Computed values

thermal atomic layer deposition of TiSi2 on the Si-terminated (021) surface of C49-phase TiSi2 (lattice parameters a < c < b) using TiBr4 followed by SiH4, doses: 10 Pa for 2 s then 100 Pa for 10 s, with 5 s purges
functional: a mean-field microkinetic model on optB88-vdW//rev-vdW-DF2 (worse than guessing on published processes)
remark: this model missed its lab check; some by-products' volatility is assumed; no growth of TiSi2; that may be false, as this functional puts deposition too far uphill; not yet steady
net Si growth per cycle (100 °C): 0.0070 atoms/nm²
net Ti growth per cycle (100 °C): 0.00 atoms/nm²

TaSi2 deposition on Si-terminated TaSi2(10-12) by thermal ALD with alternating exposures to Ta((CH3)3CN)(N(CH3)2)3 (first) and SiH4, doses: 10 Pa for 2 s then 100 Pa for 10 s, with 5 s purges
functional: a mean-field microkinetic model on optB88-vdW//rev-vdW-DF2 (worse than guessing on published processes)
remark: this model missed its lab check; growth from the precursor alone may be false; the model has no sink for the precursor's carbon, so any that stays limits growth; saturation is unsure, as dense layers rebuild the surface; no growth of TaSi2, with solid SiC favoured; that may be false, as this functional puts deposition too far uphill
net Si growth per cycle (200 °C): 0.00 atoms/nm²
net Ta growth per cycle (200 °C): 0.00 atoms/nm²